With SG4, we obtain for MgLaCu<sub>2</sub>Ga<sub>2</sub>(10-10) in P-3m1, #164 (slab thickness = 11.0 Å) (remark: doubtful: it includes the strain energy of another functional's geometry) a surface energy per unit area of 1.51 J/m2.

Calculations on PdZrWSe<sub>6</sub> in Cm, #8 with rVV10 yield a ΔH<sub>f</sub> of -0.58 eV atom⁻¹.

Calculations on the (001) surface of Y3Cu4Si2 in C2/m (23.0 Å film) with HISS (remark: doubtful: the cells may differ in a second way, such as a distortion that only some of them made, so their differences needn't come from the stated change) yield a density of states N(E) averaged over approximately E<sub>F</sub> ± 0.2 eV of 0.330 states/eV per atom.

Calculations on Mg<sub>6</sub>PtGa<sub>2</sub>(10-10) in P-62m, #189 (slab thickness = 13.4 Å) with PET-OMat-S (machine-learned potential) yield a surface energy per unit area of 0.77 J/m2.

With DFT (r2SCAN), we obtain for Zn substituting for Ni in LaZr2NiN4 in Cmcm (1 in 4) a density of states N(E) averaged over approximately E<sub>F</sub> ± 0.4 eV of 0.318 states/eV per atom.

Calculations on Y at the In position in pyrochlore indium germanate (1 in every 8 substituted) with hybrid DFT (HSE06) (remark: doubtful: it includes the strain energy of another functional's geometry) yield a substitutional energy of -5.78 eV.

Calculations on PdAuSnBi(11-20) in P3m1, #156 (slab thickness = 8.6 Å) with SCAN+rVV10 (remark: doubtful: it includes the strain energy of another functional's geometry) yield a surface energy per unit area of 0.90 J/m2.

Calculations on BaAs<sub>2</sub>P in C2/m, #12 with PET-OMAD-S (machine-learned potential) yield a volume per atom of 26.1 A^3/atom.

Calculations on the neutral La vacancy (next to 3 P and 3 S) in La<sub>3</sub>P<sub>2</sub>S in P-3m1, #164 (54 atoms per supercell) with r²SCAN+D4+SOC (remark: doubtful) yield a density of states N(E) averaged over approximately E<sub>F</sub> ± 0.4 eV of 0.232 states/eV per atom.

Calculations on Ga at the Ge position (4-fold site) in germanium monosulfide (GeS) in Amm2, #38 (1 in every 12 substituted) with MACE-MPA-0 (machine-learned potential) (remark: doubtful: it includes the strain energy of another functional's geometry) yield a substitutional energy of -0.03 eV.

Calculations on Te substituting for Sb in InGa4As4Sb in Imm2 (1 in 5) with DFT (LDA) (remark: doubtful: it includes the strain energy of another functional's geometry) yield a substitutional energy of -0.05 eV.

Calculations on Y<sub>3</sub>Sb<sub>2</sub>Se in P-3m1, #164 with r²SCAN+SOC yield a density of states N(E) averaged over approximately E<sub>F</sub> ± 0.4 eV of 0.296 states/eV per atom.

With DFT (r2SCAN), we obtain for HfV6Ga6 in Immm a lattice constant a of 5.100 Å, a b of 8.782 Å and a c-axis length of 8.868 Å.

Calculations on La3Pt3InGa2 in Amm2 with MACE-MPA-0 (machine-learned potential) yield a ΔH<sub>f</sub> of -1.03 eV atom⁻¹.

Calculations on the (100) surface of CaScTiPt2 in I-4m2 (6.6 Å film) with DFT (LDA) yield a density of states N(E) averaged over approximately E<sub>F</sub> ± 0.2 eV of 1.152 states/eV per atom.

Calculations on Se substituting for S (site 1 of 6) in Na2In2SiS6 in Cc (1 in 24) with DFT (LDA) (remark: doubtful: it includes the strain energy of another functional's geometry) yield a substitutional energy of 0.42 eV.

Calculations on La<sub>6</sub>ZnIn(100) in I4/mmm, #139 (slab thickness = 13.2 Å) with r²SCAN+SOC yield a work function φ of 2.98 eV.

Calculations on the (10-11) surface of Mn2Fe2Co in R-3m (8.4 Å film) with DFT (PBEsol) (remark: doubtful) yield a magnetization M of 0.83 μ_B/atom.

With rVV10, we obtain for a 2D form of ScSb<sub>3</sub>Se<sub>4</sub>Te<sub>2</sub> in Pm, #6 (thickness 1 layer) (remark: doubtful) an EA of 3.99 eV.

With DFT (r2SCAN), we obtain for AgAlSnSe<sub>4</sub> in I-4, #82 a calculated largest E<sub>g</sub> near the Fermi energy of 1.582 eV and a calculated highest occupied to lowest unoccupied eigenvalue gap of 1.582 eV. Experimentally, AgAlSnSe4 (tetragonal) has a band gap of 1.85 eV.

With DD-RSH-CAM, we obtain for Fe at the Mn position in Mg<sub>3</sub>MnO<sub>4</sub> in Cmmm, #65 (1 in every 8 substituted) a calculated largest E<sub>g</sub> near the Fermi energy of 5.326 eV, a calculated highest occupied to lowest unoccupied eigenvalue gap of 5.326 eV, a M<sub>tot</sub> per cell of 1 Bohr magnetons and a max. atomic spin moment m<sub>s</sub> of 4.510 Bohr magnetons.

With DFT (PBEsol), we obtain for the (10-10) surface of BaSr2Au6 in P6/mmm (14.2 Å film) (remark: doubtful) a density of states N(E) averaged over approximately E<sub>F</sub> ± 0.2 eV of 0.278 states/eV per atom.

Calculations on AgTlSnF<sub>6</sub> in P312, #149 with HSE12 yield a calculated largest E<sub>g</sub> near the Fermi energy of 5.017 eV and a calculated highest occupied to lowest unoccupied eigenvalue gap of 5.017 eV.

Calculations on As at the Ge position in Si<sub>4</sub>C<sub>3</sub>Ge in Amm2, #38 (1 in every 4 substituted) with MS2 (remark: doubtful: it includes the strain energy of another functional's geometry) yield a substitutional energy of -0.79 eV.

Calculations on Na<sub>2</sub>In<sub>2</sub>AsP in P-1, #2 with DFT (LDA) (remark: doubtful: it includes the strain energy of another functional's geometry) yield a ΔH<sub>f</sub> of -0.32 eV atom⁻¹.

With r²SCAN+SOC, we obtain for As substituting for Se (site 2 of 7) in Be3Cd2Zn2Se7 in Cm (1 in 21) (remark: doubtful: it includes the strain energy of another functional's geometry) a substitutional energy of 2.33 eV.

Calculations on the (100) surface of Ta2NbGa2 in P4/mbm (6.8 Å film) with WC (remark: doubtful: it includes the strain energy of another functional's geometry) yield a surface energy per unit area of 2.90 J/m2.

Calculations on a neutral Hg interstitial in CsRbHgSn in Amm2 (32-atom cell, from the pure elements) with DFT (PBEsol) yield a defect formation enthalpy ΔH<sub>f</sub> of 0.35 eV.

Calculations on SrCaAu<sub>2</sub>Sn<sub>2</sub> in P-3m1, #164 with DFT (r2SCAN) (remark: doubtful: it includes the strain energy of another functional's geometry) yield a ΔH<sub>f</sub> of -0.77 eV atom⁻¹.

Calculations on Nb2Pt in P4/nmm with hybrid DFT (HSE06) yield a density of states N(E) averaged over approximately E<sub>F</sub> ± 0.4 eV of 0.654 states/eV per atom.

Calculations on P at the N position (site 2 of 6) in Y<sub>2</sub>Sc<sub>3</sub>InN<sub>6</sub> in P3m1, #156 (1 in every 18 substituted) with hybrid DFT (HSE06) yield a calculated largest E<sub>g</sub> near the Fermi energy of 1.109 eV and a calculated highest occupied to lowest unoccupied eigenvalue gap of 1.109 eV.

With vdW-DF2, we obtain for the (110) surface of Ta4Ir in I4/m (10.1 Å film) a work function φ of 3.51 eV.